{"compound": "C₄H₁₂NBr", "space_group": "#129", "method": "diffusion Monte Carlo on cohesion (with LDA's fixed nodes, against r²SCAN+rVV10)", "cohesive energy correction ΔE_coh from diffusion quantum Monte Carlo [eV/atom]": 0.04}
{"compound": "CsSb₂S₄", "space_group": "#2", "method": "diffusion Monte Carlo on cohesion (with LDA's fixed nodes, against r²SCAN)", "cohesive energy correction ΔE_coh from diffusion quantum Monte Carlo [eV/atom]": 0.05}
{"compound": "CdAl₂O(BO₃)₂", "space_group": "#155", "method": "diffusion Monte Carlo on cohesion (with LDA's fixed nodes, against r²SCAN)", "cohesive energy correction ΔE_coh from diffusion quantum Monte Carlo [eV/atom]": -0.01}
{"compound": "Ba4AlSbO8", "space_group": "Cmmm", "method": "diffusion Monte Carlo on cohesion (with LDA's fixed nodes, against r²SCAN)", "cohesive energy correction ΔE_coh from diffusion quantum Monte Carlo [eV/atom]": -0.06}
{"compound": "BaSr2AlO4F", "space_group": "I4/mcm", "method": "diffusion Monte Carlo on cohesion (with LDA's fixed nodes, against r²SCAN)", "cohesive energy correction ΔE_coh from diffusion quantum Monte Carlo [eV/atom]": -0.11}
{"compound": "ScB₃O₆", "space_group": "#72", "method": "diffusion Monte Carlo on cohesion (with LDA's fixed nodes, against r²SCAN)", "cohesive energy correction ΔE_coh from diffusion quantum Monte Carlo [eV/atom]": -0.07}
{"compound": "ZrNF", "space_group": "#14", "method": "diffusion Monte Carlo on cohesion (with LDA's fixed nodes, against r²SCAN)", "cohesive energy correction ΔE_coh from diffusion quantum Monte Carlo [eV/atom]": 0.11}
{"compound": "CaAs₂", "space_group": "#33", "method": "diffusion Monte Carlo on cohesion (with LDA's fixed nodes, against r²SCAN)", "cohesive energy correction ΔE_coh from diffusion quantum Monte Carlo [eV/atom]": -0.11}
{"compound": "NaCl-type BaTe", "method": "diffusion Monte Carlo on cohesion (with LDA's fixed nodes, against r²SCAN)", "cohesive energy correction ΔE_coh from diffusion quantum Monte Carlo [eV/atom]": 0.05}
{"compound": "AsSe₂", "space_group": "#5", "method": "diffusion Monte Carlo on cohesion (with LDA's fixed nodes, against r²SCAN+rVV10)", "cohesive energy correction ΔE_coh from diffusion quantum Monte Carlo [eV/atom]": -0.23}
{"compound": "Na6TeO6", "space_group": "P21/c", "method": "diffusion Monte Carlo on cohesion (with LDA's fixed nodes, against r²SCAN)", "cohesive energy correction ΔE_coh from diffusion quantum Monte Carlo [eV/atom]": -0.08}
{"compound": "anti-Ruddlesden-Popper Sr₄P₂O", "method": "diffusion Monte Carlo on cohesion (with LDA's fixed nodes, against r²SCAN)", "cohesive energy correction ΔE_coh from diffusion quantum Monte Carlo [eV/atom]": -0.12}